First-principles data

compound	symmetry	theory	onset of direct absorption at 1 per μm [eV]	calculated onset above band gap [eV]	onset of direct absorption at 10 per μm [eV]	direct absorption at 589 nm [per μm]	efficiency of an ideal solar cell 0.5 μm thick by direct absorption [%]
monoclinic Li4Y3VO8	C2	r2SCAN+U shifted to the HSE06 gap	4.59	1.32	5.63	0.00	0.3
triclinic FeP2TeO8	P-1	r2SCAN+U shifted to the HSE06 gap	3.37	0.26	4.96	0.00	1.3
NaCuMg2F8	Cmmm	r2SCAN shifted to the HSE06 gap	3.52	0.14	3.87	0.00	0.9
monoclinic In2P2O7	P21/c	r2SCAN shifted to the HSE06 gap	5.02	0.18	5.08	0.00	0.0
tetragonal Cs3MnF6	I4/mmm	r2SCAN+U shifted to the HSE06 gap	3.64	0.18	6.94	0.00	0.5
triclinic C12H18O5	P-1	r2SCAN+rVV10 shifted to the HSE06 gap	4.44	0.01	5.19	0.00	0.0
CsGa(SO4)2	P-3	r2SCAN shifted to the HSE06 gap	7.67	0.63	8.07	0.00	0.0
Ge2PoO6	P-31m	r2SCAN shifted to the HSE06 gap with spin–orbit coupling	2.76	0.14	3.23	0.00	7.0
orthorhombic perovskite potassium manganese fluoride	Pnma	r2SCAN+U shifted to the HSE06 gap	6.33	1.09	6.88	0.00	0.0
orthorhombic RbNpO2(CO3)	Pmn21	r2SCAN shifted to the HSE06 gap	4.07	0.10	7.24	0.00	0.0
Li2NpHfO6	P21/c	r2SCAN shifted to the HSE06 gap	4.61	0.67	4.80	0.00	0.0
orthorhombic AgZnPS4	Pna21	r2SCAN shifted to the HSE06 gap	3.75	0.35	4.00	0.00	0.5